Simulation summary

Compound & Case & Theory & Remark & Bader charge of the attacked La [e] & Bader charge of the leaving O [e] & Bader charge of the molecule's S [e] & Bader charge of the transferred H [e] \\
\hline
amorphous La$_2$Si$_2$O$_7$ network & reaction La-O + H2S → La-SH + H-O of one molecule with one La-O bond, at one 2.64 Å bond picked for a low transition state and for a low product, with the attacked La bonded to 9 O, and the leaving O to 3 La at angles of 95° and 138° to the bond, at the transition state & r2SCAN+rVV10 & a learned potential made the glass; other bonds change too; the attacked bond doesn't fully break & 2.22 & -1.30 & -0.13 & 0.01 \\